First-principles data

Calculations on the (101) surface of Rb2PdBr4Cl2 [I4/mmm] (17.6 Å film) with LDA yield an ionization potential of 6.26 eV.

With DD-RSH-CAM, we obtain for a neutral Rb vacancy in Rb2TiBr6 [Fm-3m] (36-atom cell) a largest spin moment on one atom of 0.038 μB.

Calculations on a (11-20)-oriented film of SrGeF (about 8 Å thick (on the ordered crystal's own axes), with Sn for the outermost Ge) with HSE06 yield a calculated smallest direct gap of 0.666 eV.

With vdW-DF2, we obtain for a neutral titanium antisite on the vanadium site (next to 4 Ti and 4 V) in TiV2Ir [F-43m] (32-atom cell, from the pure elements) (remark: doubtful: it includes the strain energy of another functional's geometry) a formation energy of 0.32 eV.

With PBEsol, we obtain for a neutral As interstitial in MgAs2O6 [P-31m] (27-atom cell, from the pure elements) a formation energy of 5.44 eV.

With PBEsol, we obtain for a (11-20)-oriented MgNi4P2 surface [R-3m] (3.8 Å film) a surface energy of 1.58 J/m².

With HSE06, we obtain for a (100)-oriented Hg3ZnSe4 surface [I-42m] (15.0 Å film) a calculated smallest direct gap of 1.131 eV.

With N12, we obtain for cadmium replacing copper in Cu2ZnI4 [I-42m] (1 in 10) a substitution energy of 0.83 eV.